Calculated properties

Formula & Symmetry & System & Functional & Remark & Result \\
\hline
Ag2TcI6 & R-3 & Re substituting for Tc, 1 in 4 & rVV10 & - & average DOS within approximately ±0.4 eV of the Fermi level 0.579 states/eV per atom; DOS spin polarization near E$_{F}$ -13.46 %; maximum spin magnetic moment on a single atom 2.121 Bohr magnetons \\
SrPtGa & P$\bar{6}$m2, #187 & Cd at the Ga position (CdGa), 1/8 substitution & SCAN & doubtful: it includes the strain energy of another functional's geometry & energy of substitution 0.82 eV \\